Computed values

Compound  Symmetry  Method  Mean distance d_avg of the 4 nearest atoms from the Sn site [Å]
SSeSn  P2, #3  r²SCAN+D3(BJ)  2.479
In4Sn3PbTe4  Pm  r²SCAN+D3(BJ)  2.789
tin dioxide  P2₁/c, #14  GGA-PBEsol  2.016
As₃Ge₂PSn₂  C2, #5  r²SCAN  2.851
Al2Sn2O7  C2/c  r²SCAN  1.988
Si₅Sn  P2/c, #13  r²SCAN  2.558
As₃PSn₂Zn₂  C2, #5  r²SCAN  2.598
Cd2Sn2Sb3P  C2  GGA-PBEsol  2.753